Computed values

compound  space group  functional  remark  gap slope with pressure [meV/GPa]  computed gap slope with log volume [eV]  computed least direct gap slope with log volume [eV]  log moment slope with log volume  hydrostatic bulk modulus [GPa]
Tm6ReO12  No. 148  r2SCAN meta-GGA  4f levels left out; 4f moments left out  0.1  -0.01  -0.01  0.09  170